NdW6Te8 (space group R-3) was studied in r²SCAN+rVV10, where its density equals 10.05 g/cm³, its energy above competing phases equals 142 meV/atom and its states at Fermi level equals 0.55 per eV per atom.
Within r2SCAN, LaNiTeO6 (space group #5) is found to have a density of 5.92 g/cm³, an energy above competing phases of -38 meV/atom and a cohesive energy of 5.03 eV/atom.